First-principles data

O diffusion along the Σ5 (310)[001] symmetric tilt grain boundary in bcc W
functional: RPBE
remark: the same calculation in r2SCAN missed its lab check
ΔE<sub>seg</sub> (reference: most stable solute site in bulk W, negative = segregation favored): -2.52 eV